Computed values

[LAK on r2SCAN geometries] amorphous In-Ga oxide (In:Ga = 2:1), In atom (with a share of the trapped electrons; neighbours O at 2.15, 2.28, 2.38 and 2.41 Å; nearest metal In at 3.02 Å; 3.02 Å from the defect) at interstitial H (charge -1; as a hydroxyl; nearest metals In at 2.8 Å, In at 2.8 Å, In at 3.0 Å, In at 3.0 Å and In at 3.2 Å) (remark: such values missed their lab check, which had only other elements; a learned potential made the glass; metals trap two of the electrons, and in HSE06 such forms are almost never as stable as charge +1; includes a lasting rearrangement of the glass): ¹¹⁵In NQCC (C_Q) = -366 MHz, asymmetry parameter η of the electric field gradient tensor = 0.27